Computed values

With r²SCAN+rVV10//rev-vdW-DF2, we obtain for Cu(hfac)(vtms) adsorbed on Al-terminated θ-CuAl2(001) (hfac: hexafluoroacetylacetonate, vtms: vinyltrimethylsilane, SiC5H12) (remark: the same calculation in rev-vdW-DF2 missed its lab check) a ΔE_ads (negative for stable adsorption) of -3.55 eV and a formation energy (against Cu(s), CH4(g), SiH4(g), H2O(g), HF(g) and H2(g)) of 10.48 eV.
Calculations on TiN as a non-crystalline solid (quenched from the melt) with r²SCAN on PBEsol geometries (remark: one sample is partly crystalline; a learned potential made the glass) yield a DOS at EF of 0.42 states/(eV atom) and an energy above the Fm-3m crystal of 0.426 eV/atom.
With RPBE//r²SCAN+rVV10, we obtain for the reaction SnH4(g) → SnH3* + H* (dissociative adsorption; SnH3 goes to the Si adatom and H to the Si rest atom) at an adatom and the nearest rest atom (bare Si and bare Si) on clean adatom-covered Si(111)-(2×2) surface (1.54 nm² supercell) (remark: r2SCAN+rVV10 missed its lab check on barriers; a barrierless path may exist; a lower path may exist; other bonds change too; the product isn't quite the equation's) a reverse barrier height Eb,rev of 1.02 eV.
Calculations on SiHI2 adsorbed on silicon-terminated CoSi2(111) after deposition of 16.1 at./nm² of silicon (supercell area of 1.12 nm²) with optB88-vdW//rev-vdW-DF2 (remark: the same calculation in rev-vdW-DF2 missed its lab check on clean surfaces; an adsorbed state may be short-lived) yield an E_ads − E_ads(clean surface), positive if weaker of 0.26 eV.
With scalar-relativistic Hartree-Fock, we obtain for an isolated system of one neutral zirconium atom and one neutral niobium atom (state: lowest found, energy reference: free atoms) (remark: not checked against measurements) a two-body interaction energy at 0.3 Å separation of 10010.4 eV, a two-body interaction energy at 0.35 Å separation of 6740.1 eV, a two-body interaction energy at 0.4 Å separation of 4796.5 eV, a two-body interaction energy at 0.45 Å separation of 3403.7 eV, a two-body interaction energy at 0.5 Å separation of 2432.1 eV and a two-body interaction energy at 0.6 Å separation of 1348.9 eV.
Calculations on near-interface N vacancy in Si3N4/Si(111) (4.2 Å from interface 2 in a-Si3N4, coordinated by 3 Si) with TASK (remark: one site in one model; includes a wider rearrangement of the stack; not converged with the cell's size; the same calculation in HSE06 missed its lab check) yield a Hubbard U of the defect level, U_eff, with q = 0 as the middle charge state of 0.92 eV.
With ωB97M-V//ωB97X-D3(BJ), we obtain for gaseous SnCl3(NEt2) (name: trichloro(diethylamido)tin) (remark: the ion is at best metastable) a positive-ion energy change on relaxing from the neutral's geometry of -0.64 eV.
With r²SCAN+rVV10, we obtain for In-doped monoclinic ZrO2 (P21/c) with In on 12.5% of cation sites and charge-compensating vacancies on 3.12% of O sites (0 GPa, Zr28In4O62 quasirandom supercell, single configuration) a ⟨Z*⟩ of In of 3.60 e, a ⟨Z*⟩ of Zr of 5.21 e and a ⟨Z*⟩ of O of -2.59 e.
Calculations on dangling bond on a silicon atom with two Si and one O nearest neighbors, in the vicinity of the interface of the Si(001)/SiO2/HfO2 stack (0.5 Å into the Si from interface 4, the lower (001) face of Si against SiO2, total charge 0, reaction: among the atoms of Si-H + HF, a step that breaks Si-H, O-H and Hf-F and forms Si-F, Hf-H and H-H) with DFT-r2SCAN (remark: one path at one site in one model; a more direct path may be much lower; not checked against measurements) yield an energy of the transition state with respect to a lone neutral passivated site and a free HF molecule of 1.07 eV.
With DFT-r2SCAN, we obtain for the As-F pair (As(Si)–F(O)) in alpha-quartz SiO2 [P3221] (energetically preferred configuration in each charge state) (remark: not checked against measurements) a lowest eigenvalue of the elastic dipole tensor in charge state -2, with the Fermi level at the VBM (positive for lattice expansion) of -2.2 eV, an intermediate principal component of the defect elastic dipole in charge state -2, Fermi energy at the valence-band maximum, positive for a defect that expands the host of 1.5 eV and a largest elastic dipole eigenvalue at charge -2, Fermi energy at the valence-band maximum (positive if the lattice expands) of 7.5 eV.
Calculations on (cyclopentadienyl)tris(dimethylamido)hafnium adsorbed on a full inhibitor layer of pivalic acid (bound by tBuCOOH + NH2* → C5H9O2* + NH3; 3.4 per nm²) on amorphous Si3N4 with 4.3×10¹⁴ cm⁻² NH2 and 4.3×10¹⁴ cm⁻² NH (surface cell area 1.16 nm²) with transition-state theory on HSE06-D3(BJ)//r²SCAN+rVV10 (remark: not checked against measurements; one patch of a glass that a learned potential made; the slab has a lower form; with estimated vibrations) yield an Ea(molecular desorption, 250 °C) in the Arrhenius rate law of 0.64 eV, a 150 °C rate constant for desorption as the intact molecule, as log10(k/s⁻¹) of 11.5 and a 250 °C rate constant for desorption as the intact molecule, as log10(k/s⁻¹) of 13.0.
Calculations on an In atom (bonded to 5 O; 2.99 Å from the defect) at interstitial H (charge -1; as a hydroxyl; nearest metals In at 2.3 Å, In at 2.6 Å, In at 2.7 Å, In at 2.8 Å and In at 3.0 Å) in glassy In2O3 with LAK on r²SCAN geometries (remark: such values missed their lab check, which had only other elements; a learned potential made the glass; it may ionize in a larger cell; metals trap two of the electrons, and in HSE06 such forms are almost never as stable as charge +1; includes a lasting rearrangement of the glass) yield an indium-115 quadrupolar coupling C_Q of 187 MHz.
Calculations on the Si-terminated (112) slab of tetragonal MoSi2 with Cu substituted at one Si site 2.5 Å below the surface with r²SCAN+rVV10 on rescaled rev-vdW-DF2 geometries (remark: the same calculation in rev-vdW-DF2 missed its lab check on pure metals) yield an E_sub (Cu replacing Si, solid Cu and Si as references) of 1.43 eV and an energy of the impurity at this site relative to the same kind of site 4.4 Å deep (negative means more stable here) of -0.37 eV.
Calculations on inward hopping of O atoms at the NiSi(111) surface with Ni/Si termination (axes b < a < c, 1.3 O atoms/nm², from its most stable site on the surface to that up to 2.15 Å deep) with r²SCAN+rVV10 + harmonic transition-state theory on rescaled rev-vdW-DF2 geometries and vibrations (remark: not checked against measurements; rough, as the saddle is mainly a motion of other atoms; the saddle leads to a state with a displaced host atom) yield a log₁₀[k(200 °C)/s⁻¹] of -26.7, a log₁₀[k(300 °C)/s⁻¹] of -19.8 and a log₁₀[k(400 °C)/s⁻¹] of -14.9.
Calculations on the gas-phase reaction TaCl4(O2CH) → TaHCl4 + CO2 with PBE0-D3(BJ) (remark: not checked against measurements) yield an enthalpy of activation at 298 K (one step) of 134.4 kJ/mol and a ΔS^‡ for one step at 298 K, 1 bar of 6 J/(mol K).
With B2GP-PLYP-D3(BJ)//ωB97X-D3(BJ), we obtain for the gas-phase dissociative electron attachment e⁻ + GeCl2(OEt) → GeCl2 + OEt⁻ (remark: not checked against measurements) a 0 K thermochemical limit for the reaction of 0.16 eV.